When MnIrO4 (#12) is calculated with LDA, the net spin moment is 0.39 μB per atom.

When CoAs2O6 (#162) is calculated with WC, the net spin moment is 0.33 μB per atom.

We ran BEEF-vdW on TiCo (#221) ((110)-plane biaxial strain: +1%) and found that its net spin moment is 0.45 μB per atom.

We ran WC on Ti3Ru (#225) and found that its net spin moment is 0.51 μB per atom.